amorphous HfO2 after 2.5 per nm² O-to-2 Br replacements on the bare surface, recoil ejection of Hf from the surface, outward kick perpendicular to the surface on the Hf atom (3 Hf-O plus 4 Hf-Br surface bonds, 1.62 Å below the top atom), 1.19 nm² supercell at 0 K, one trajectory after 12.24 eV recoil by r2SCAN molecular dynamics (remark: may be off, as the trajectory didn't conserve energy well; a learned potential made the glass) -> HfBr4 desorption angle, measured from the normal as it comes clear 28 deg, parallel kinetic energy E∥ of HfBr4 on clearing the surface 0.20 eV, internal kinetic energy of HfBr4 at the moment of escape 1.21 eV, kinetic energy of the substrate when the HfBr4 group clears the surface 2.76 eV, max. displacement in the slab as the HfBr4 group gets clear 3.93 angstrom
fluorinated monoclinic ZrO2(001), with 7.5 bridging F per nm², recoil ejection of ZrF2 from the surface, kick along the outward normal to the group ZrF2 as a whole with ligands that it shared with its neighbours, which has 4 Zr-O and 2 F-Zr bonds to the surface and whose Zr lies 1.14 Å below the highest atom, 1.07 nm² cell at 0 K, one trajectory after a recoil of 13.88 eV by r2SCAN molecular dynamics -> ZrF2O desorption angle, measured from the normal as it comes clear 37 deg, parallel kinetic energy E∥ of ZrF2O on clearing the surface 0.66 eV, internal kinetic energy of ZrF2O at the moment of escape 0.56 eV, kinetic energy of the substrate when the ZrF2O group clears the surface 2.40 eV, max. displacement in the slab as the ZrF2O group gets clear 0.69 angstrom